With r2SCAN+rVV10, we obtain for the band of the Si-N stretch of NH2 bonded to Hf and Si (one mode per cell) at the reacting site after the step N-Hf(NH2)(NMe2)2* + NH3 → N-Hf(NH2)2(NMe2)* + HNMe2 (earlier: Hf(NMe2)4 binds at N-H and loses NMe2 as HNMe2, then NH3 replaces the grafted group's NMe2 with NH2, releasing HNMe2) on β-Si3N4(0001) with surface densities of 6.0 nm⁻² for NH2 and 6.0 nm⁻² for NH (cell area 1.5 nm²) (remark: the product may have lower forms) a mean length of the stretching bonds of 1.757 Å, a Cartesian force constant between the bond's two atoms (along the bond) of 17.1 eV/Å² and a share of the named motion in the band of 78 %.
Calculations on the F_O–H_i center in zircon-type ZrSiO4 (charge +1, spin 1/2, about C1 symmetry, nucleus: H with 1 O at 0.99 Å, part of the defect, 2.83 Å from the atom with the most spin) with DD-PBE0 on HSE06 geometries (remark: this charge is never the stable one) yield an isotropic ¹H hyperfine coupling a of 5.56 MHz, an axial ¹H hyperfine coupling b (A∥ = a + 2b) of 2.95 MHz and a net spin on the atom (in its Voronoi cell) of 0.005 electrons.
Calculations on the Cd_Ga–Li_i center in GaN (charge state +1, total spin 1/2, point group approx. Cs) with r2SCAN on HSE06 geometries yield a net spin on all the Cd atoms of 0.03 electrons, a net spin on all the Ga atoms of -0.04 electrons, a net spin on all the Li atoms of 0.00 electrons and a net spin on all the N atoms of 1.01 electrons.
With PBEsol (partly with r2SCAN force constants) + T-matrix and Boltzmann transport, we obtain for La on Sn's site in rutile SnO2 [P42/mnm] (charge -1, no free-carrier scattering, 1e20 defects/cm³, averaged over directions) (remark: the same calculation in r2SCAN missed its lab check on dopants that give free carriers) a lattice thermal conductivity at 300 K (with only the defect's mass change) of 37.9 W/(m K).
With ωB97X-D3(BJ), we obtain for the transition state of the gas-phase protolysis In(CH3)2(OH) + H2O → In(CH3)(OH)2 + CH4 (singlet path) a H-C distance (forming bond) of 1.42 Å and a H-C Mayer bond order (forming bond) of 0.47.
Calculations on gaseous HfCl3(Me-amd) (name: trichloro(N,N'-dimethylacetamidinato)hafnium) with binary-encounter-Bethe (BEB) theory on G0W0 levels//ωB97X-D3(BJ) (remark: not checked against measurements) yield a total electron-impact ionization cross section at 70 eV of 29.6 Å², a total electron-impact ionization cross section at 100 eV of 28.6 Å², a total electron-impact ionization cross section at 200 eV of 22.5 Å², a total electron-impact ionization cross section at 500 eV of 13.1 Å² and a total electron-impact ionization cross section at 1000 eV of 7.88 Å².
With PBEsol on HSE06 geometries, we obtain for the C_O–Ga_Al center in α-Al2O3 (charge -1, spin 1/2, about C1 symmetry, nucleus: Al with 5 O at 1.88 to 2.05 Å and 1 C at 1.89 Å, 1.89 Å from the atom with the most spin) (remark: the isotropic part lacks core polarization) an isotropic ²⁷Al hyperfine coupling a of -17.7 MHz and an axial ²⁷Al hyperfine coupling b (A∥ = a + 2b) of 2.72 MHz.
Calculations on the Cl_Te–P_Te center in CdTe (charge 0, Cs symmetry, local vibrational mode: the 2nd highest of 4) with PBEsol at r2SCAN's lattice yield a harmonic wavenumber (64-site cell, one k-point) of 297 cm-1.